DFT results

| crystal | symmetry | system | theory | VBM depth below vacuum [eV] |
|---|---|---|---|---|
| Cd4S4SeZn (11-20) surface | #160 | 6.1 Å film | r2SCAN+D4 | 6.05 |
| CdMgSSe (010) surface | #8 | 8.3 Å film | DFT-HSE06 | 6.74 |
| Al4AsInSb4 (11-20) surface | #160 | 8.7 Å film | MS1 | 5.07 |
| ordered Hf0.5Ti0.5S2 | #12 | 2D sheet, 1 layer | HISS | 7.05 |